When an O atom (neighbours Zn at 1.98 Å (which has 4 O), In at 2.09 Å (5 O), In at 2.16 Å (5 O), In at 2.16 Å (5 O)) in amorphous InGaZnO4 (defect-free, quenched sample 1, 1 eV broadening, energy scale calibrated to ZnO's measured peak) is calculated with LAK with a full core hole on r2SCAN geometries (remark: such values missed their lab check; a learned potential made the glass), the location of the 5th of 5 maxima in the O K-edge absorption cross-section is 547.4 eV.